DFT results

With r2SCAN, we obtain for near-interfacial V_O defect containing 2 added F atoms, a-Al2O3 on a-In3GaZn2O8 (within non-crystalline Al2O3, 0.4 Å from interface no. 2) (remark: one site in one model; a nearby site is lower; a lower state of another sort isn't counted; includes a wider rearrangement of the stack; a lower structure may be missing; not checked against measurements) a binding energy of 2 F atoms relative to separate interstitials 4.8 Å into amorphous Al2O3 (positive if bound), Fermi level at the amorphous In3GaZn2O8 valence-band edge of 2.45 eV, a F binding energy, positive when bound, referenced to 2 separate F_i 4.8 Å into a-Al2O3, EF at mid-gap of a-In3GaZn2O8 of 2.45 eV and an energy gained by binding 2 separate interstitial F atoms from 4.8 Å into a-Al2O3 (positive if bound), EF at the bottom of the a-In3GaZn2O8 conduction band of 2.45 eV.